First-principles data

Crystal & Symmetry & Method & Result \\
\hline
Zr2V3Fe & R-3m & r2SCAN & optical absorption per unit volume of a small spherical particle in water between 400 and 700 nm 12 μm²/μm³; optical absorption per unit volume of a small spherical particle in water between 700 and 1350 nm 3.2 μm²/μm³ \\
MgScRhO4 & Imma & r2SCAN & electron DOS effective mass 0.69 m0; conduction band effective density of states Nc at 300 K 1.4e+19 cm⁻³; energy distance from the lowest conduction band to the next 0.53 eV; mh* 1.9 m0; hole DOS mass mdh 1.8 m0; effective density of states for holes at T = 300 K 6.3e+19 cm⁻³ \\